intermetallic Mg6Rh5In in #71 by r2SCAN meta-GGA -> modulus of rigidity (G) 57.4 GPa, modulus of elasticity in tension 147 GPa, Poisson ratio 0.28, mass per unit volume 6.91 g/cc, bulk modulus B 113 GPa, universal anisotropy index (5G_V/GR + KV/KR − 6) 0.79
ScNi3CuB in P6/mmm by r2SCAN meta-GGA -> modulus of rigidity (G) 76.4 GPa, modulus of elasticity in tension 200 GPa, Poisson ratio 0.31, mass per unit volume 7.00 g/cc, bulk modulus B 174 GPa, universal anisotropy index (5G_V/GR + KV/KR − 6) 0.14
La3Pd2CuIn3 in P-62m by r2SCAN meta-GGA -> modulus of rigidity (G) 22.1 GPa, modulus of elasticity in tension 60.1 GPa, Poisson ratio 0.36, mass per unit volume 8.02 g/cc, bulk modulus B 69.7 GPa, universal anisotropy index (5G_V/GR + KV/KR − 6) 6.2
intermetallic MgMnGa2 in #123 by r2SCAN meta-GGA -> modulus of rigidity (G) 38.2 GPa, modulus of elasticity in tension 97.4 GPa, Poisson ratio 0.27, mass per unit volume 5.60 g/cc, bulk modulus B 71.5 GPa, universal anisotropy index (5G_V/GR + KV/KR − 6) 0.42
Sc4SiPSe2 in #10 by r2SCAN meta-GGA -> modulus of rigidity (G) 59.5 GPa, modulus of elasticity in tension 146 GPa, Poisson ratio 0.22, mass per unit volume 4.09 g/cc, bulk modulus B 87.5 GPa, universal anisotropy index (5G_V/GR + KV/KR − 6) 0.33
intermetallic PdGaSn in #216 by r2SCAN meta-GGA -> modulus of rigidity (G) 24.3 GPa, modulus of elasticity in tension 67.2 GPa, Poisson ratio 0.38, mass per unit volume 8.19 g/cc, bulk modulus B 96.1 GPa, universal anisotropy index (5G_V/GR + KV/KR − 6) 0.17
scandium ruthenium silicide (Sc3Ru4Si) in #123 by r2SCAN meta-GGA -> modulus of rigidity (G) 65.5 GPa, modulus of elasticity in tension 174 GPa, Poisson ratio 0.33, mass per unit volume 7.73 g/cc, bulk modulus B 173 GPa, universal anisotropy index (5G_V/GR + KV/KR − 6) 1.0
YNiSiC in P4/nmm by r2SCAN meta-GGA -> modulus of rigidity (G) 71.0 GPa, modulus of elasticity in tension 183 GPa, Poisson ratio 0.29, mass per unit volume 5.42 g/cc, bulk modulus B 146 GPa, universal anisotropy index (5G_V/GR + KV/KR − 6) 0.25
Ag4Zn3 in I4/mmm by r2SCAN meta-GGA -> modulus of rigidity (G) 29.3 GPa, modulus of elasticity in tension 80.3 GPa, Poisson ratio 0.37, mass per unit volume 9.39 g/cc, bulk modulus B 103 GPa, universal anisotropy index (5G_V/GR + KV/KR − 6) 2.9
Sc4C2SbTe in #187 by r2SCAN meta-GGA -> modulus of rigidity (G) 62.9 GPa, modulus of elasticity in tension 158 GPa, Poisson ratio 0.25, mass per unit volume 5.19 g/cc, bulk modulus B 106 GPa, universal anisotropy index (5G_V/GR + KV/KR − 6) 0.01
intermetallic MgGa6Al3 in #11 by r2SCAN meta-GGA -> modulus of rigidity (G) 13.2 GPa, modulus of elasticity in tension 37.0 GPa, Poisson ratio 0.40, mass per unit volume 5.06 g/cc, bulk modulus B 62.3 GPa, universal anisotropy index (5G_V/GR + KV/KR − 6) 0.43
intermetallic Cu7Ag in #123 by r2SCAN meta-GGA -> modulus of rigidity (G) 47.7 GPa, modulus of elasticity in tension 130 GPa, Poisson ratio 0.36, mass per unit volume 9.39 g/cc, bulk modulus B 151 GPa, universal anisotropy index (5G_V/GR + KV/KR − 6) 2.4